One impact of a neutral 5 eV Cl atom on a-SiO2 with 1.4 free OH/nm² (incident along the normal, on a line that passes 0.34 Å from O 0.6 Å below the top and 1.46 Å from Si 1.2 Å below the top, slab at 0 K) was studied in r2SCAN molecular dynamics (remark: one trajectory, not a mean; a learned potential made the glass), where its maximum depth d_max of Cl below the topmost host atom (negative above it) equals 0.01 Å, its minimum projectile–H separation during the impact equals 1.95 Å, its minimum projectile–O separation during the impact equals 1.82 Å and its minimum projectile–Si separation during the impact equals 1.92 Å.